First-principles data

ωB97X-D3(BJ) predicts that gaseous ScCl3(NH3)⁺ (doublet, cation of: amminetrichloroscandium) has a largest ∠Cl–Sc–N of 110 deg.